crystal	space group	method	threshold energy for direct absorption of 1 per micrometer [eV]	calculated offset of the absorption onset above the band gap [eV]	threshold energy for direct absorption of 10 per micrometer [eV]	α$_{dir}$(589 nm) [per μm]	theoretical maximum power conversion efficiency of a 0.5 μm thick solar cell from direct absorption [%]
LiCdScBr6	P-31c	r2SCAN+rVV10 shifted to the HSE06 gap	4.23	0.11	4.34	0.00	0.0
SiOF2	Pbcm	r2SCAN+rVV10 shifted to the HSE06 gap	9.68	1.11	10.55	0.00	0.0